Calculated properties

| Compound | Symmetry | Case | Method | Result |
|---|---|---|---|---|
| Co2 Hf2 In1 | - | slab cut parallel to the (100) plane, slab thickness of about 7 Å, indexed in the ordered cell, Co atoms nearest the surface replaced with Mn | DFT (PBEsol) | mean distance to the nearest neighbour 2.589 Å; height between the outermost atoms 5.914 Å; distance from a replaced site to the nearest atom of the rest of the film 2.734 Å |
| tetragonal Nb1 Sn1 Ta1 | No. 107 | (100) surface, 3.5-Å-thick slab | r2SCAN meta-GGA | mean distance to the nearest neighbour 2.663 Å; distance between the film's outermost nuclei 1.758 Å; shortest distance between two atoms 2.590 Å |
| orthorhombic Ir1 Pd1 Si2 | No. 26 | (010) surface, 12.1-Å-thick slab | r2SCAN meta-GGA | mean distance to the nearest neighbour 2.402 Å; distance between the film's outermost nuclei 11.06 Å; shortest distance between two atoms 2.373 Å |
| SrZn2Sn2 | P21/m | (100) surface, 9.4 Å film | r2SCAN meta-GGA | mean distance to the nearest neighbour 2.843 Å; distance between the film's outermost nuclei 7.386 Å; shortest distance between two atoms 2.638 Å |